{"compound": "amorphous oxide with a metal composition of In:Ga:Zn = 3:1:1", "system": "In atom (bonded to 5 O; 3.62 Å from the defect) at an O vacancy (charge 0; the missing O was bonded to 3 In; nearest metals In at 1.7 Å, In at 2.0 Å, In at 2.6 Å, Zn at 3.3 Å and In at 3.6 Å)", "method": "LAK on r2SCAN geometries", "remark": "such values missed their lab check, which had only other elements; a learned potential made the glass", "quadrupole coupling C_Q of ¹¹⁵In [MHz]": -263}
{"compound": "InGaZnO4 in the amorphous phase", "system": "O atom (bonded to 1 In, 1 Ga and 1 Zn; 3.76 Å from the defect) at interstitial H (charge -1; as H on metal; nearest metals In at 1.9 Å, In at 2.0 Å, Zn at 3.3 Å, Zn at 3.3 Å and Ga at 3.3 Å)", "method": "r2SCAN", "remark": "not checked against measurements; a learned potential made the glass; usually not the lowest form at this charge; without the cell's charged background, about 0.2 eV higher per unit of positive charge; with the core hole its sign may differ", "initial-state O 1s binding-energy shift (relative to its element's mean in the defect-free film) [eV]": -0.19, "initial-state O 1s binding-energy shift (relative to the same atom without the defect) [eV]": -0.01}
{"compound": "amorphous SiO2 with 4.1 OH per nm²", "system": "reaction [C5H8O2]H* + RuO4 → [C5H8O2]ORuO2(OH)* at a full inhibitor layer of pivalic acid (bound by tBuCOOH + OH* → C5H9O2* + H2O; 2.8 per nm²), less one molecule per cell,, 1.45 nm² cell", "method": "optB88-vdW//r2SCAN+rVV10", "remark": "not checked against measurements; one patch of a glass that a learned potential made; the slab has a lower form", "transition-state energy (relative to the separated reactants) [eV]": 0.76, "activation barrier (from the adsorbed state) [eV]": 1.42, "reaction energy (from the separated reactants to the adsorbed products) [eV]": -1.21}
{"compound": "the aqueous cleavage of the Si-O bond of Si(OH)2(O⁻)-OSiH3 (a cluster model of SiO2 in an alkali) by OH⁻", "system": "3 further explicit waters, etchant at 1 mol/L, associative path", "method": "ωB97M-V/C-PCM//B3LYP-D4", "remark": "this method missed its lab check; the change with temperature is unreliable; continuum solvation is poor at so high a charge", "log10 of the Eyring rate per bond in s⁻¹ (80 °C, 1 mol/L of etchant)": 3.8}
{"compound": "cyclo[CH2CH2CH2CH2CH2CH] adsorbed on Al-terminated γ-TiAl(110)", "method": "rev-vdW-DF2", "remark": "this method missed its lab check", "formation energy (against CH4(g) and H2(g)) [eV]": 4.21}
{"compound": "P42/nmc Hf0.5Zr0.5O2 containing 6.25 cation% Y, compensating O vacancies on 1.56% and further uncompensated O vacancies on 3.12% of the O sites", "system": "no applied stress, one SQS realization with cell contents Hf15Zr15Y2O61", "method": "r2SCAN", "remark": "the same calculation in r2SCAN+rVV10 missed its lab check", "energy relative to the polar Pca21 phase [meV per formula unit]": 9.2}
{"compound": "Ta at the (10-12)[1-210] symmetric tilt grain boundary of hcp Ru", "system": "one solute per 0.69 nm² of boundary area", "method": "PBEsol", "remark": "the same calculation in r2SCAN missed its lab check", "segregation energy from a substitutional site in bulk Ru (negative if bound) (most stable site) [eV]": -0.56}
{"compound": "OH-covered Cu2O(100) (5.6 bridging OH per nm²), a model for native Cu oxide", "system": "pyridine adsorbed, A = 1.43 nm², P = 10 Pa", "method": "transition-state theory on optB88-vdW//r2SCAN+rVV10", "remark": "not checked against measurements", "log10 of the equilibrium fractional coverage by the intact molecule, ignoring reactions (250 °C)": -5.4}
{"compound": "Si vacancy close to the interface of a Si0.75Ge0.25 epilayer pseudomorphically strained to Si(001)", "system": "depth 2.0 Å in Si (interface 1), site coordinated by 4 Si", "method": "HSE06", "remark": "one site in one model", "net spin moment (charge state -1) [μB]": 1, "shortest distance across the vacancy, Si-Si (charge state -1) [Å]": 2.71, "largest Hirshfeld spin of one atom, on Si (charge state -1) [μB]": 0.26}
{"compound": "layered hexagonal (held flat) AlN with B on 8.33% of the cation sites", "system": "stress-free, one quasi-random Al44B4N48 cell", "method": "r2SCAN+rVV10", "volume per cation site [Å³]": 19.03, "c/a ratio": 1.338}
{"compound": "Cl substituting for Si at the coincidence interface of Si-terminated CoSi2(111) with Si-terminated 3C-SiC(111)", "system": "most stable site, one solute atom per 1.10 nm², matched at 9:13 surface cells, rotated by 13.9°, SiC strained by 1.5% and 1.5%", "method": "r2SCAN", "remark": "an idealized interface, with no sites tried inside the SiC", "shortest Cl-Si distance from the solute [Å]": 2.19, "shortest Cl-Co distance from the solute [Å]": 2.27, "shortest Cl-C distance from the solute [Å]": 3.01, "Bader charge of the Cl solute [e]": -0.76, "Hirshfeld magnetic moment of the Cl solute [μB]": 0.00, "Voronoi volume of the Cl solute [Å³]": 15.9}
{"compound": "bare Cu(111) surface", "system": "reaction Hf(NMe2)4 → Hf(NMe2)3* + NMe2* (Hf(NMe2)4 = tetrakis(dimethylamido)hafnium) at a full inhibitor layer of diethyl sulfide (bound by Et2S → C4H9S* + ½ H2; 2.7 per nm²), A = 1.48 nm², P = 10 Pa", "method": "transition-state theory on r2SCAN+rVV10", "remark": "not checked against measurements; a product has no bond to the surface, and might desorb; from a constrained structure, not a true saddle; the inhibitors move aside, over an unknown barrier; the product can fall back, so it assumes a further step that takes 1 s; with estimated vibrations", "log10 of the net rate per site in s⁻¹, ignoring competing reactions (150 °C)": -20.6, "log10 of the net rate per site in s⁻¹, ignoring competing reactions (250 °C)": -20.2, "log10 of the net rate per site in s⁻¹, ignoring competing reactions (350 °C)": -19.9}
{"compound": "the gas-phase ion-pair formation e⁻ + Ba(OH)2 → Ba(OH)⁺ + OH⁻ + e⁻", "method": "B2GP-PLYP-D3(BJ)//ωB97X-D3(BJ)", "remark": "not checked against measurements", "thermochemical threshold energy at 0 K [eV]": 7.23}
{"compound": "gaseous Pd(allyl)H", "system": "name: (allyl)hydridopalladium", "method": "binary-encounter-Bethe (BEB) theory on Hartree-Fock orbitals with an ωB97M-V threshold", "remark": "not checked against measurements; Hartree-Fock's electronic state may differ from DFT's", "total electron-impact ionization cross section at 10 eV [Å²]": 0.385, "total electron-impact ionization cross section at 12 eV [Å²]": 0.924, "total electron-impact ionization cross section at 15 eV [Å²]": 2.36, "total electron-impact ionization cross section at 20 eV [Å²]": 5.05, "total electron-impact ionization cross section at 30 eV [Å²]": 8.97, "total electron-impact ionization cross section at 50 eV [Å²]": 12.3}
{"compound": "*AlCl → *Al + *Cl on the mixed Al/Ni-terminated NiAl(110) surface", "method": "r2SCAN+rVV10//rev-vdW-DF2", "remark": "the same calculation in rev-vdW-DF2 missed its lab check; the saddle has no imaginary mode on a rigid slab", "activation barrier from the adsorbed reactant [eV]": 1.29, "energy of the transition state relative to the gas-phase reactant [eV]": -1.58}
{"compound": "second intermediate in the aqueous cleavage of the Si-O bond of Si(OH)3-OSiH3 (a cluster model of SiO2) by HF with H3PO4", "system": "3 further explicit waters, etchant at 1 mol/L, its parts already together, associative path; at this point: adduct", "method": "ωB97M-V/SMD//B3LYP-D4", "Si-O Wiberg bond order (bond to the leaving group)": 0.37, "intrinsic atomic orbital charge on the central Si [e]": 1.93, "intrinsic atomic orbital charge on the leaving O [e]": -0.85, "Si-F Wiberg bond order (new bond)": 0.53}
{"compound": "TiN(111), with a full layer of O in the places of the next N, and H on one O in three", "system": "O atom (in HO2; bonded to O, and to Ti of the surface) of reacted O2 (turned into HO2 (with H from the slab, on Ti)), coverage 1.08 per nm²", "method": "RPBE ΔSCF on r2SCAN+rVV10 geometries", "remark": "its lab check passed, but had no case like this; an idealized termination; other products may be lower", "core-level O 1s binding energy (from the Fermi level, calibrated to one measured line) [eV]": 531.62}
{"compound": "pristine Rh(111)", "system": "C atom (bonded to 2 O and C) of intact adsorbed acetic acid, at a coverage of 1.01/nm²", "method": "PBEsol ΔSCF on r2SCAN+rVV10 geometries", "core-level C 1s binding energy (from the Fermi level, calibrated to one measured line) [eV]": 287.57}
{"compound": "4H-carborundum", "space_group": "P6_3mc, hexagonal", "system": "O(i) center, lowest-energy state along the hop path", "method": "HSE06", "remark": "a rival form or path lies close; not checked against measurements", "relaxation volume (charge 0) [Å³]": 9.8}
{"compound": "θ-CuGa2", "method": "HSE06", "remark": "not checked against measurements", "ballistic conductance per area (across the (001) plane) [×10¹⁵ S/m²]": 0.604, "ballistic conductance per area (across the (100) plane) [×10¹⁵ S/m²]": 0.779, "ballistic conductance per area (across the (110) plane) [×10¹⁵ S/m²]": 0.811, "ballistic conductance per area (across the (101) plane) [×10¹⁵ S/m²]": 0.750, "ballistic conductance per area (across the (111) plane) [×10¹⁵ S/m²]": 0.802, "ballistic conductance per area (mean over all planes) [×10¹⁵ S/m²]": 0.745}
{"compound": "the aqueous equilibrium [Au(H2O)4]³⁺ + C3H2O4²⁻ ⇌ [Au(C3H3O4)(OH)(H2O)2]⁺ + H2O", "system": "ligand, in any protonation state: malonate", "method": "DLPNO-CCSD(T)/CBS//B3LYP-D4 plus ωB97M-V/SMD solvation with no outer waters", "remark": "the same calculation in ωB97M-V/SMD missed its lab check; the method's mean absolute error on like measurements is 9.5 log units", "log10 of the binding constant at 25 °C": 47.6}
{"compound": "L21 LuCu2In", "system": "(001) single crystal, in-plane transport perpendicular to [110], fully diffuse surface scattering (p = 0)", "method": "r2SCAN + a Boltzmann size-effect model", "remark": "not checked against measurements; its bulk resistivity comes from a calculation that missed its lab check", "square-wire resistivity at 295 K (5 nm wide) [μΩ cm]": 46.0, "square-wire resistivity at 295 K (10 nm wide) [μΩ cm]": 29.2, "square-wire resistivity at 295 K (20 nm wide) [μΩ cm]": 21.0}
{"compound": "near-interface Si vacancy in SiO2/Si0.75Ge0.25(001) with the Si0.75Ge0.25 strained to match Si", "system": "2.0 Å into the Si0.75Ge0.25 from interface 2, at a site bonded to 4 Si, Fermi level at the VBM of Si0.75Ge0.25, against Si", "method": "HISS", "remark": "one site in one model; includes a wider rearrangement of the stack; not converged with the cell's size; not checked against measurements", "formation energy (charge +2) [eV]": 3.90}
{"compound": "gas-phase dissociative ionization e⁻ + Nb(NtBu)F2 → NbF2 + NtBu⁺ (rearranged) + 2 e⁻", "method": "B2GP-PLYP-D3(BJ)//ωB97X-D3(BJ)", "remark": "not checked against measurements", "thermochemical threshold energy at 0 K [eV]": 11.49}
{"compound": "alpha-Al2O3", "space_group": "R-3c", "system": "interstitial Au, net spin 1 μB at charge +2 and 0 μB at charge +1", "method": "HISS", "remark": "the same atoms are lower as another defect; it has rearranged away from the named sites; this method missed its lab check", "transition level above valence band (+2/+1) [eV]": 3.53, "transition level below conduction band (+2/+1) [eV]": 5.92}
{"compound": "the aqueous cleavage of the Si-O bond of Si-OH at a corner of the cube Si8O12, whose other corners bear H (a cluster model of SiO2) by HF with H3O⁺", "system": "3 further explicit waters, etchant at 1 mol/L, its parts already together, associative path", "method": "r2SCAN-D4/SMD//B3LYP-D4", "remark": "this method missed its lab check", "Gibbs energy barrier at 25 °C (largest rise from the reactants or any minimum reached first) [kJ/mol]": 69.2, "log10 of the Eyring rate per bond in s⁻¹ (25 °C, 1 mol/L of preassociated etchant)": 0.7}
{"compound": "reaction AlH3(N(CH3)3)* → AlH3* + N(CH3)3* on Al-terminated RuAl(100) precovered with 1.9 tmm per nm²", "system": "1.07 nm² cell, tmm: trimethylenemethane", "method": "RPBE//rev-vdW-DF2", "remark": "no saddle was found on the path", "energy of the proposed path's top above the adsorbed reactant [eV]": 0.63, "energy of the proposed path's top relative to the gas-phase reactant [eV]": -0.43, "energy of the proposed path's top less that on the clean surface, both relative to the gas [eV]": 0.24}
{"compound": "substrate-free Hf0.5Zr0.5O2 film 6 cation layers thick, cut parallel to the (010) plane of the monoclinic P21/c crystal", "system": "strained -3% along both in-plane axes, Hf and Zr on alternating atomic planes, nothing adsorbed", "method": "one-shot HSE06 on r2SCAN+rVV10 orbitals and geometries", "remark": "not checked against measurements; the k-mesh can miss a band edge", "ionisation energy (face with the higher vacuum level) [eV]": 9.18, "ionisation energy (face with the lower vacuum level) [eV]": 9.14, "electron affinity (face with the higher vacuum level) [eV]": 3.86, "electron affinity (face with the lower vacuum level) [eV]": 3.82, "calculated band gap (counting any surface states) [eV]": 5.3}
{"compound": "Ti-substituted Pca2₁ Hf0.5Zr0.5O2, 6.25% of cation sites", "system": "(001) film, εxx = εyy = 0%, single SQS cell (Hf15Zr15Ti2O64)", "method": "r2SCAN+rVV10", "effective coordination number of O": 3.4, "mean bond length of O [Å]": 2.126}
{"compound": "reaction H2* + Cl* → HCl* + H* on Si-terminated ZrSi2(021) (axes c < a < b)", "method": "optB88-vdW//rev-vdW-DF2", "remark": "the same calculation in rev-vdW-DF2 missed its lab check", "activation barrier from the separately adsorbed reactants [eV]": 1.33}
{"compound": "SiHMe3 adsorbed on a free monolayer of MoS2, with one top S in 16 missing", "system": "undissociated, 0.72 molecules/nm²", "method": "r2SCAN+rVV10", "remark": "not checked against measurements", "adsorption energy (negative if bound) [eV]": -0.40}
{"compound": "the gas-phase reaction TiCp2(OMe)2 → TiCp2(OMe) + OMe", "method": "PBE0-D3(BJ)", "remark": "not checked against measurements", "bond dissociation enthalpy at 298 K [kJ/mol]": 257.2, "reaction entropy at 298 K and 1 bar [J/(mol K)]": 193}